hexagonal RbCuTe in P6₃/mmc by HSE03 => calculated band gap 1.33 eV
orthorhombic ZnCdCu₄O₆ in Pmm2 by rMS-RPBEl => cell volume per atom 11.5 Å³ per atom
tetragonal CaZnO₂ in P4/mmm by GGA-PBEsol => cell volume per atom 12.1 Å³ per atom
orthorhombic PtAgCu₂ in Cmmm by GGA-PBEsol => bulk modulus K 184 GPa